Computed values

Calculations on N on O's site next to Ta on Hf's site in monoclinic HfO2 (P21/c) (charge +1, spin 1/2, on the O site with 3 Hf at a mean 2.08 Å, about C1 symmetry) with r²SCAN on HSE06 geometries (remark: this charge is never the stable one) yield an integrated spin density summed over all Hf sites of -0.01 electrons, an integrated spin density summed over all N sites of 0.81 electrons, an integrated spin density summed over all O sites of 0.21 electrons and an integrated spin density summed over all Ta sites of -0.02 electrons.
Calculations on a Rh_Hf center in ordered Hf0.5Zr0.5O2 (Pc, no. 7) (polar orthorhombic phase, alternating Hf/Zr (001) layers, charge state -2, S = 1/2, approximately C1 symmetry) with HSE06 yield an integrated spin density summed over all Hf sites of 0.00 electrons, an integrated spin density summed over all O sites of 0.16 electrons, an integrated spin density summed over all Rh sites of 0.83 electrons and an integrated spin density summed over all Zr sites of 0.00 electrons.